Calculated properties

| crystal | system | theory | remark | E_B(Zn 2p) − ⟨E_B(Zn 2p, defect-free film)⟩ [eV] |
|---|---|---|---|---|
| amorphous InGaZnO4 (cooled at 270 K/ps) | Zn atom (neighbours O at 1.86, 1.87 and 1.89 Å; nearest metal Ga at 2.75 Å; 2.62 Å from the defect) at an O vacancy (charge +2; the missing O was bonded to 1 In and 2 Zn; nearest metals Zn at 2.6 Å, Zn at 2.7 Å, In at 3.1 Å, Zn at 3.5 Å and Ga at 3.6 Å) | HSE06 ΔSCF on r²SCAN geometries | not checked against measurements; a learned potential made the glass; includes a lasting rearrangement of the glass; without the cell's charged background, about 0.2 eV higher per unit of positive charge | 0.67 |